Calculated properties

Q: What does GGA-PBEsol give for MgInAlO₄ (R3m, no. 160) (uniaxial [0001] strain of -2.4%)?
A: The calculated E_g is 2.66 eV.